{"compound": "Ti2NbC3", "space_group": "P-3m1", "method": "r2SCAN meta-GGA", "c-axis resistivity–mean free path product [10⁻¹⁶ Ω m²]": 11.59}